Calculated properties

Formula, Space group, Case, experimental value, Functional, Remark, Result
NiAl2, Fm-3m, -, -, HSE06, -, volume 14.9 Å³/atom
triclinic La₄Se₃S₃, P1̄, 2/2 superlattice, -, PET-OMat-S (machine-learned potential), -, formation energy -2.06 eV/atom
TaMoVCrC2, Pm, 1 + 1 superlattice, -, r2SCAN, -, mean distance from Cr to its 3 nearest neighbours 2.001 Å; mean distance from V to its 3 nearest neighbours 2.050 Å
tetragonal Cd₆YLa, P4/mmm, 3/3 superlattice, -, HISS, "doubtful: the k-mesh, or the interpolation on it, may be too coarse", density of states within about 0.4 eV of the Fermi level 0.300 states/eV per atom
rhombohedral GaIr₃Y₂, R3̄m, -, -, r2SCAN, -, volume 17.8 Å³/atom
monoclinic TaHfTeSSe₂, Pm, 1/1 superlattice, -, vdW-DF3-opt1, -, density of states within about 0.4 eV of the Fermi level 0.454 states/eV per atom
VSe2H, -, "sheet, two layers, parallel, Se over V", -, HSE06+D3, -, computed band gap 1.85 eV
SiP, -, "isolated sheet, bilayer, 180° twist, P above a hollow site", -, HSE06+D3, -, electron affinity 4.35 eV
TlCaSCl, -, isolated sheet, -, LDA, -, computed smallest direct gap 3.150 eV
orthorhombic Pd₂Nb, Immm, -, -, PBEsol, -, density of states within about 0.4 eV of the Fermi level 0.621 states/eV per atom
orthorhombic NiCoMn₂Si₂, Pmc2₁, 1/1 superlattice, -, LDA, -, density of states within about 0.4 eV of the Fermi level 0.628 states/eV per atom; spin polarisation near the Fermi level -27.15 %; largest spin moment on one atom 2.853 μB
Pt2Pd2SiGe, P4mm, 1 + 1 superlattice, -, r2SCAN, -, density of states within about 0.4 eV of the Fermi level 0.200 states/eV per atom
tetragonal VTaZr₂N₂, P4mm, -, -, LAK, doubtful: it includes the strain energy of another functional's geometry, formation energy -1.25 eV/atom
rhombohedral GaZr₂C, R3m, -, -, RPA@r²SCAN, -, formation energy -0.80 eV/atom
orthorhombic Rh₂MnY₂, Immm, -, -, BEEF-vdW, -, density of states within about 0.4 eV of the Fermi level 0.777 states/eV per atom; spin polarisation near the Fermi level -24.65 %; largest spin moment on one atom 3.708 μB
trigonal Cd₂NaKSb₂, P3̄m1, -, -, r2SCAN, -, formation energy -0.47 eV/atom
trigonal Cr₂NbTaC₂, P3m1, -, -, r2SCAN, -, formation energy -0.20 eV/atom
galena (PbS), Fm3̄m, -, "longitudinal speed of sound 3450 m/s (300 K, ultrasonic pulse-echo), transverse speed of sound 1910 m/s (NaCl type), Debye temperature 227 K (cubic, single crystal)", SevenNet-0 (machine-learned potential), -, longitudinal speed of sound in a polycrystal 3.304 km/s; transverse speed of sound in a polycrystal 1.764 km/s; elastic Debye temperature 195.2 K
rhombohedral CdHgSSe, R3m, -, -, PBEsol+D3(BJ), doubtful: it includes the strain energy of another functional's geometry, formation energy -0.39 eV/atom
tetragonal BGe₂As, I4̄2d, -, -, PBEsol, -, volume 17.8 Å³/atom
tetragonal RhCoBaAs₂, I4̄m2, -, -, PET-OMat-S (machine-learned potential), -, formation energy -0.69 eV/atom
orthorhombic Zr₂CN, Pmmm, 3/3 superlattice, -, PBEsol, -, density of states within about 0.4 eV of the Fermi level 0.268 states/eV per atom; shear modulus (Hill average) 178.9 GPa; Young's modulus (Hill average) 433.7 GPa; Poisson's ratio (Hill average) 0.212; longitudinal speed of sound in a polycrystal 8.342 km/s; transverse speed of sound in a polycrystal 5.043 km/s
tetragonal Pt₄Fe₂WMo, P4/mmm, 2/2 superlattice, -, r2SCAN, -, volume 14.6 Å³/atom
Mn2FeGe, F-43m, -, -, MACE-MPA-0 (machine-learned potential), -, bulk modulus 138 GPa